Q: What does DFT (r2SCAN) give for C<sub>2</sub>STa<sub>3</sub> (P6<sub>3</sub>/mmc, no. 194)?
A: The computed band gap is 0.00 eV.